| formula | symmetry | system | functional | remark | result |
|---|---|---|---|---|---|
| cubic diamond (C) | - | complex of a substitutional Ge impurity and a C self-interstitial, charge -2, atom: Ge with 5 C at 1.80 to 2.05 Å, part of the defect | HSE06 ΔSCF on r2SCAN geometries | such values missed their lab check; one k-point can split like atoms by about 0.3 eV | Ge 2p core-level shift with respect to Ge_C in the 0 charge state -2.70 eV |
| Pt(111) (clean surface) | - | surface Pt atom (bonded to 9 Pt, and to Si of the adsorbate; 0.2 Å above the adsorbate-free surface's top heavy atom; one of 2 alike) beside the adsorbed product of the step SiMe3* → SiMe2* + Me* (earlier: SiMe3(NMe2) dissociates at its bond to NMe2), coverage 0.94 per nm² | PBEsol ΔSCF on r2SCAN+rVV10 geometries | its lab check passed, but had no case like this; the program warned about the relaxation's electronic state; the product may have lower forms | Pt 4f7/2 binding energy (referenced to the Fermi level, calibrated to one measured line) 71.30 eV; Pt 4f7/2 binding energy shift relative to the substrate peak 0.24 eV |
| subsurface S interstitial in Mo(100) | - | 1.3 S atoms/nm², most stable site 2.15 to 4.3 Å deep | RPBE on rescaled rev-vdW-DF2 geometries | the same calculation in rev-vdW-DF2 missed its lab check on pure metals | ΔE_abs of S vs. gas-phase H2S − H2 (negative = exothermic) 3.76 eV; relative energy vs. surface S 6.64 eV |
| ordered Hf0.5Zr0.5O2 | No. 7 | complex of an Al dopant on a Zr site and interstitial H, polar orthorhombic phase, Hf and Zr in alternate (001) planes, charge +1, spin 1/2, about C1 symmetry, nucleus: O with 1 Al at 1.97 Å, 2 Hf at 2.16 to 2.27 Å and 1 Zr at 2.39 Å, 2.53 Å from the atom with the most spin | DD-PBE0 on HSE06 geometries | a lower, rearranged state exists | ¹⁷O isotropic hyperfine coupling constant -3.73 MHz; axial component of the ¹⁷O hyperfine tensor, (A∥ − A_iso)/2 -3.90 MHz; quadrupolar coupling constant χ of oxygen-17 -1.30 MHz; N↑ − N↓ in the atom's Voronoi cell 0.021 electrons |
| a single In adatom at a B step (with a triangular microfacet) of Ru(0001) | - | - | transition-state theory on r2SCAN+rVV10 with PBEsol's prefactor | this method missed its lab check on barriers; the slab's magnetism may be an artefact | terrace hopping rate per path at 25 °C 4.6e+10 s⁻¹ |
| clean (110) facet of RuAl | - | ordered monolayer of the phosphonic acid C6H2F5O3P (R-PO(OH)2 → RPO3H* + ½ H2, R = pentafluorophenyl) | r2SCAN+rVV10 on rev-vdW-DF2 geometries | this kind of calculation missed its lab check; r2SCAN+rVV10's magnetism here may be an artefact | molecular areal density of lowest energy per molecule (candidates 2.66, 3.19 and 3.99) 3.99 molecules/nm² |
| α-cristobalite SiO2(101) with 4.9 single silanols per nm² | - | reaction O-GaEt(OH)* + H2O → O-Ga(OH)2* + C2H6 (co-reactant's ligand exchange; following O-H* + GaEt3 → O-GaEt2* + C2H6 and then O-GaEt2* + H2O → O-GaEt(OH)* + C2H6; the grafted Ga is bonded to one O and one OH of the surface), 1.63 nm² cell | transition-state theory on HSE06-D3(BJ)//r2SCAN+rVV10 | r2SCAN+rVV10 missed its lab check on barriers; a higher saddle may lie on the way | log10(k_f/s⁻¹) at 400 °C starting from the adsorbed pre-reaction complex -0.1 |
| fluorinated monoclinic HfO2(-111) surface (18.3 F/nm²) | - | surface Hf atom (bonded to 4 F and 4 O; 2.2 Å below the adsorbate-free surface's top heavy atom) beside intact adsorbed MeSH, coverage 0.76 per nm² | HSE06 ΔSCF on r2SCAN+rVV10 geometries | its lab check passed, but had no case like this; the surface is metastable, as it has a lower form; its calibration, in a metal, may not carry over; a bond of the surface opens; less sure for a transition metal in a compound | Hf 4f7/2 binding energy (referenced to the vacuum level of the adsorbate-free surface, calibrated to one measured line) 24.90 eV |
| Pt_i in amorphous MoN | - | relaxed from the largest voids, mean over sites | PBEsol on r2SCAN geometries | the same calculation in r2SCAN missed its lab check; a learned potential made the glass; an estimate, as the glass settled further at some sites; other atoms move most in some hops; single hops understate the barrier to diffusion | E_sol at the saddle point of the easiest hop, referenced to bulk Pt 1.95 eV |
| Cu(iPr-amd) adsorbed on Al-terminated θ-CuAl2(001) precovered with 0.5 iPr-amd per nm² | - | 1.83 nm² cell, iPr-amd: N,N'-diisopropylacetamidinate | rev-vdW-DF2 | - | adsorbate net charge from Bader charge analysis -1.30 e; ΔWF on adsorption -0.39 eV; highest-frequency harmonic mode of the adsorbate 3136 cm-1 |
| Mo_i in amorphous GeS2 | - | charge +4, Fermi level at mid-gap, mean over cells' lowest sites | DD-PBE0 on r2SCAN geometries | not checked against measurements; a learned potential made the glass; the guest binds to a flaw of the glass in some cells | E_sol (ref. free Mo atom) -0.90 eV |
| Ir(111) (clean surface) | - | N atom (bonded to H and 2 C, and to Ir of the surface) of intact adsorbed HNEtMe, coverage 0.98 per nm² | r2SCAN on r2SCAN+rVV10 geometries | - | Q_Bader of N (ground state) -1.08 e; Bader charge on N in the core-hole state, including the charge of the hole -1.18 e; screening electrons gained by the adsorbate with the core hole (Bader count, which overstates charge transfer) 0.47 |
| SiI3CH3* → CH3* + SiI3* on the Si-terminated ZrSi2(021) surface (c < a < b) | - | - | harmonic transition-state theory on r2SCAN+rVV10//rev-vdW-DF2 | the same calculation in rev-vdW-DF2 missed its lab check on barriers; the path may rise further; only an estimate, as no saddle converged; further bonds break past the saddle | log₁₀ of the forward rate constant k_f (s⁻¹) at 200 °C 10.1; log₁₀ of the forward rate constant k_f (s⁻¹) at 300 °C 10.6; log₁₀ of the forward rate constant k_f (s⁻¹) at 400 °C 10.9; log10(k_rev/s⁻¹) at 300 °C, per site at unit coverages -1.1; base-10 logarithm of the reactive sticking coefficient at 300 °C -0.7 |
| elementary reaction SiHCl3* → SiHCl2* + Cl* on Si-terminated WSi2(112) (tetragonal phase) at a preadsorbed Si coverage of 14.5 nm⁻² | - | 1.24 nm² cell | optB88-vdW//rev-vdW-DF2 | not checked against measurements; an adsorbed state may be short-lived; the surface itself rearranges; the search may have missed a lower arrangement of the layer | energy change of the surface reaction, each species adsorbed on its own -1.55 eV |
| bare (-111) surface of monoclinic ZrO2 | - | surface Zr atom (bonded to 6 O, and to O of the adsorbate; 1.4 Å below the adsorbate-free surface's top heavy atom) beside adsorbed atomic O, coverage 0.75 per nm² | HSE06 ΔSCF on r2SCAN+rVV10 geometries | its lab check passed, but had no case like this; less sure for a transition metal in a compound | Zr 3d5/2 binding energy shift relative to the substrate peak 0.27 eV |
| rock-salt MgO co-substituted with 1 B at Mg sites and 1 N at O sites in 16 formula units | - | lowest arrangement found, stress-free, space group Cm | DD-PBE0 on r2SCAN+rVV10 geometries | not checked against measurements | computed E_gap 7.09 eV |
| N on O's site near the interface of amorphous Al2O3 on amorphous InGaZnO4 | - | 0.4 Å into the amorphous Al2O3 from interface 2, at a site bonded to 2 Al + 2 In | TASK | one site in one model; shallow levels aren't counted; includes a wider rearrangement of the stack; a more oxidized form may be more stable | stable charge state at the VBM of amorphous InGaZnO4 5 e; defect charge state with the Fermi level at the conduction band edge of amorphous InGaZnO4 -1 e |
| ordered Ga0.875Al0.125As | No. 216 | K dopant on a Ga site, an ordered alloy, on the 24g site with 4 As neighbours at a mean 2.46 Å | r2SCAN with HSE06 band edges | a further charge may be stable | most positive stable charge state 0.00 e; lowest thermodynamically stable charge state -2 e |
| the aqueous cleavage of the Ge-O bond of GeH(SiH3)2-OH (a cluster model of SiGe) by water | - | 3 further explicit waters, in pure water, associative path | r2SCAN-D4/SMD//B3LYP-D4 | this method missed its lab check | complexation free energy at 25 °C (reactant complex minus separated reactants) 11.5 kJ/mol; ΔG of the adduct intermediate with respect to the separate reactants at 25 °C 93.3 kJ/mol; ΔG of the product complex vs. separated reactants (25 °C) 13.9 kJ/mol |
| Ti2AlC | No. 194 | decohesion between adjacent (11-20) planes, MAX-phase structure, cut between atomic planes 1.53 Å apart, with Ti, Al and C outermost on both sides | r2SCAN meta-GGA | r2SCAN probably overstates the clean faces' magnetism | unrelaxed separation energy at an opening displacement of 1.4 Å 3.869 J m⁻²; unrelaxed separation energy at an opening displacement of 1.9 Å 4.625 J m⁻²; unrelaxed separation energy at an opening displacement of 2.6 Å 5.119 J m⁻²; unrelaxed separation energy at an opening displacement of 3.6 Å 5.368 J m⁻²; ideal work of separation (rigid, fully separated) 5.467 J m⁻² |
| the reaction MoF5* → MoF4* + F* on Si-terminated Mo3Si(110) precovered with 7.4 Cl per nm² | - | 1.35 nm² cell | optB88-vdW//rev-vdW-DF2 | the same calculation in rev-vdW-DF2 missed its lab check on clean surfaces' barriers; the saddle has no imaginary mode on a rigid slab; the layer rearranges into a higher form than its reference, and a lower one may exist; any barrier to entering the layer is left out | transition-state energy relative to the gas-phase reactant -0.59 eV |
| gas-phase dissociative ionization e⁻ + As(NH2)(NHtBu)2 → As(NHtBu)2 + NH2⁺ + 2 e⁻ | - | - | PBE0-D3(BJ)//ωB97X-D3(BJ) | not checked against measurements | minimum energy thermochemically required for the reaction at 0 K 13.95 eV |
| Zn_Al at the Σ5 (310)[001] STGB of CsCl-type RhAl | - | substituting for Al 1.3 Å from the boundary plane, one solute atom per 0.84 nm² | r2SCAN meta-GGA | not checked against measurements | segregation energy E_seg (zero: solute substituting in bulk RhAl, negative: bound) -0.12 eV |
| the reaction Rh(EtCp)(cod)* → Rh(cod)* + (EtCp)* on Rh(100) | - | cod: 1,5-cyclooctadiene | optB88-vdW//rev-vdW-DF2 | the same calculation in rev-vdW-DF2 missed its lab check; only an estimate, as no saddle converged | transition-state energy relative to the gas-phase reactant -1.63 eV |
| zinc blende polymorph of Al0.67Sc0.33N with an anion-site P fraction of 4.17% | - | stress-free, one quasi-random Al32Sc16P2N46 cell | DFT (PBEsol) | not checked against measurements | lattice parameter a 4.575 Å |
| short-circuited RuO2(100)/Hf0.5Zr0.5O2(001)/RuO2(100) capacitor with a polar Pca2_1 film and O-terminated electrodes | - | 8 cation planes thick, ordered alloy, rutile RuO2 strained to fit the film, abrupt single-domain model, polarization counted from cubic fluorite, with 1/2 N added for each outermost cation at its top interface, polarized away from the top interface | TASK on r2SCAN+rVV10 geometries | not checked against measurements; sensitive to spin | E_⊥ in the film (normal to the film plane, negative if opposing P) -8.2 MV/cm |
| pristine (101) facet of anatase TiO2 | - | surface O atom (bonded to 2 Ti, and to Al of the adsorbate; level with the adsorbate-free surface's top heavy atom) beside intact adsorbed AlEt3, coverage 0.86 per nm² | r2SCAN on r2SCAN+rVV10 geometries | at best metastable, as a reacted form is lower | Q_Bader of O (ground state) -1.30 e; Bader charge on O in the core-hole state, including the charge of the hole -0.82 e |
| CoSi | No. 198 | I bound to the Si vacancy | r2SCAN+rVV10 on rescaled r2SCAN geometries | not checked against measurements; the small cell strains the interstitial, raising its energy | common logarithm of the vacancy content per matrix atom that puts half of the I in I–vacancy complexes at 100 °C -119.1; common logarithm of the vacancy content per matrix atom that puts half of the I in I–vacancy complexes at 400 °C -65.9; common logarithm of the vacancy content per matrix atom that puts half of the I in I–vacancy complexes at 800 °C -41.2 |
| gaseous YCl2I | - | name: dichloroiodoyttrium | binary-encounter-Bethe (BEB) theory on G0W0 levels//ωB97X-D3(BJ) | not checked against measurements | total electron ionization (EI) cross-section maximum 16.7 Å²; peak position of the electron-impact ionization cross section 62 eV |
| a-GaZnO (Ga:Zn = 1:5) | - | O atom (neighbours Zn at 1.82 Å (which has 3 O), Zn at 2.00 Å (4 O), Zn at 2.06 Å (4 O), Zn at 2.16 Å (4 O); 2.46 Å from the defect) at an O vacancy (charge +2; the missing O was bonded to 4 Zn; nearest metals Zn at 2.1 Å, Zn at 2.3 Å, Zn at 2.3 Å, Zn at 2.4 Å and Zn at 2.9 Å), 1 eV broadening, energy scale calibrated to ZnO's measured peak | r2SCAN with half a core hole | not checked against measurements; a learned potential made the glass | O K-edge XAS peak cross-section (1st of 4 peaks) 0.89 Mb; maximum cross-section σ_max of O K-edge absorption peak 2 of 4 1.10 Mb; O K-edge NEXAFS cross section at the 3rd of 4 maxima 0.53 Mb; absolute height of the 4th of 4 oxygen K-edge XAS peaks 0.57 Mb |
| β-Si3N4(0001) with 6.0 NH2 and 6.0 NH per nm² | - | band of the N-H stretch of hydrogen-bonded NH2 bonded to Hf and Si (one mode per cell) at the reacting site after the step N-H* + HfI4 → N-HfI3* + HI, 1.5 nm² cell | r2SCAN+rVV10 | not checked against measurements; the product may have lower forms | integrated IR absorption intensity per cell, polarised along the surface normal 17 km/mol |
| gas-phase reaction of Rh(Me-amd)(CO)2 with SiH2Cl2 by oxidative addition to form Rh(Me-amd)(SiH2Cl)Cl(CO)2 | - | Me-amd: N,N'-dimethylacetamidinate | ωB97X-D3(BJ) | the path may end in a higher isomer of the product | Hirshfeld charge of the rhodium atom in the product 0.33 e |